Simulation summary

- Ti72W18N10 (amorphous), prepared by the melt-quenching technique: PBEsol (remark: a learned potential made the glass) smallest distance between two nitrogen atoms 2.75 Å, minimum N–W nearest-neighbour separation 2.02 Å, minimum N–Ti nearest-neighbour separation 1.94 Å, smallest distance between two tungsten atoms 2.45 Å, minimum W–Ti nearest-neighbour separation 2.40 Å, smallest distance between two titanium atoms 2.27 Å
- Ru30Si45N25 (amorphous), prepared by the melt-quenching technique: PBEsol (remark: a learned potential made the glass) smallest distance between two nitrogen atoms 2.41 Å, minimum N–Ru nearest-neighbour separation 1.92 Å, minimum N–Si nearest-neighbour separation 1.67 Å, smallest distance between two ruthenium atoms 2.43 Å, minimum Ru–Si nearest-neighbour separation 2.20 Å, smallest distance between two silicon atoms 2.36 Å